Simulation summary

[r²SCAN] B1 SSc, carbon substitutional on sulfur, 1 in 16: length of lattice vector a = 5.188 Å, average distance from the dopant site to its 6 nearest neighbors = 2.325 Å, volume change per atom = -1.251 %
[GGA-PBEsol] Ag3O4, (010)-cut slab, about 9 Å thick: length of lattice vector a = 3.611 Å, b lattice parameter = 5.620 Å, average nearest-neighbor distance = 2.000 Å, thickness between the outermost atoms = 7.829 Å
[r²SCAN] ZrTiSiGe in Pm: length of lattice vector a = 5.238 Å, b lattice parameter = 3.708 Å, unit cell dimension c = 7.415 Å
[r²SCAN] Al3Ir2La in Cmcm: length of lattice vector a = 10.01 Å, b lattice parameter = 7.903 Å, unit cell dimension c = 5.603 Å, crystallographic density D_x = 9.060 g cm⁻³, average nearest-neighbor distance = 2.603 Å, shortest interatomic contact = 2.479 Å
[r²SCAN] A15 PdTi3, platinum substitutional on palladium, 1 in 8: length of lattice vector a = 5.039 Å, average distance from the dopant site to its 12 nearest neighbors = 2.804 Å, volume change per atom = -0.122 %
[r²SCAN] Fr2WF6 in Fm-3m, Nb substituting for W, 1 in 4: length of lattice vector a = 9.277 Å, average distance from the dopant site to its 6 nearest neighbors = 1.970 Å, volume change per atom = 0.303 %
[r²SCAN] Al2Rh in P-62m, palladium substitutional on rhodium (site 1 of 2), 11.1% Pd: length of lattice vector a = 7.116 Å, unit cell dimension c = 2.939 Å, average distance from the dopant site to its 11 nearest neighbors = 2.651 Å, volume change per atom = 0.477 %
[r²SCAN] Al3As7In4 in Imm2, sulfur substitutional on arsenic (next to 3 Al and 1 In), 1 in 14: length of lattice vector a = 4.211 Å, b lattice parameter = 29.45 Å, unit cell dimension c = 5.855 Å, average distance from the dopant site to its 4 nearest neighbors = 2.536 Å, volume change per atom = 0.029 %
[r²SCAN] CdCu2GeSe2Te2 in Fmm2: length of lattice vector a = 8.447 Å, b lattice parameter = 8.490 Å, unit cell dimension c = 11.52 Å
[r²SCAN] As3SeTe4Y8 in R-3m: length of lattice vector a = 8.390 Å, unit cell dimension c = 21.19 Å
[r²SCAN] Al5BaInSr4 in P-6m2, tin substitutional on aluminum (3-fold site), 1 in 20: length of lattice vector a = 5.892 Å, unit cell dimension c = 11.08 Å, average distance from the dopant site to its 3 nearest neighbors = 2.860 Å, volume change per atom = 0.270 %
[r²SCAN] CoZnSb in F-43m, Pb substituting for Sb, 1 in 8: length of lattice vector a = 5.865 Å, average distance from the dopant site to its 4 nearest neighbors = 2.623 Å, volume change per atom = 0.973 %
[rev-vdW-DF2] S6SnTiZr in P1: length of lattice vector a = 3.585 Å, b lattice parameter = 6.810 Å, unit cell dimension c = 8.663 Å, crystallographic density D_x = 3.796 g cm⁻³, average nearest-neighbor distance = 2.477 Å, average distance from Zr to its 6 nearest neighbors = 2.564 Å
[HSE] sillimanite (Al2O5Si) in Pnma, silver substitutional on aluminum (4-fold site), 1 in 16: length of lattice vector a = 7.622 Å, b lattice parameter = 5.772 Å, unit cell dimension c = 7.607 Å, average distance from the dopant site to its 4 nearest neighbors = 2.042 Å, volume change per atom = 0.690 %
[HSE] orthorhombic LaO4Ta, palladium substitutional on tantalum, 12.5% Pd: length of lattice vector a = 3.898 Å, b lattice parameter = 14.97 Å, unit cell dimension c = 5.585 Å, average distance from the dopant site to its 6 nearest neighbors = 1.974 Å, volume change per atom = -0.828 %
[r²SCAN] Al4Ca2GePd3 in P-4m2, silicon substitutional on aluminum (site 3 of 3), 5% Si: length of lattice vector a = 4.221 Å, unit cell dimension c = 10.65 Å, average distance from the dopant site to its 5 nearest neighbors = 2.480 Å, volume change per atom = -0.351 %
[r²SCAN] half-Heusler GePtTi in F-43m, molybdenum substitutional on platinum, 1 in 8: length of lattice vector a = 5.969 Å, average distance from the dopant site to its 8 nearest neighbors = 2.583 Å, volume change per atom = 1.124 %
[HSE] Al4GeO10Ti in Amm2: length of lattice vector a = 9.548 Å, b lattice parameter = 3.576 Å, unit cell dimension c = 9.333 Å
[HSE] Ba4Br4Si in P-1: length of lattice vector a = 4.833 Å, b lattice parameter = 8.490 Å, unit cell dimension c = 10.62 Å, crystallographic density D_x = 3.742 g cm⁻³, average nearest-neighbor distance = 3.266 Å, average distance from Si to its 6 nearest neighbors = 3.237 Å
[r²SCAN] La3Zn8In3 in C2/m, Ga substituting for In (8-fold site), 1 in 6: length of lattice vector a = 14.25 Å, b lattice parameter = 9.698 Å, unit cell dimension c = 4.489 Å, average distance from the dopant site to its 2 nearest neighbors = 2.546 Å, volume change per atom = -1.229 %
[r²SCAN] AuIn2Ni2 in P3m1: length of lattice vector a = 4.310 Å, unit cell dimension c = 10.53 Å
[r²SCAN] Ge5Mo2Ti4 in C2/c: length of lattice vector a = 9.444 Å, b lattice parameter = 16.82 Å, unit cell dimension c = 5.189 Å
[r²SCAN] Nb3Rh in P4/mmm: length of lattice vector a = 4.531 Å, unit cell dimension c = 3.273 Å
[r²SCAN] CrB-type BNi: length of lattice vector a = 2.917 Å, b lattice parameter = 7.311 Å, unit cell dimension c = 2.962 Å [measured: a = 2.93 Å (oC8, on the paper's own axes)]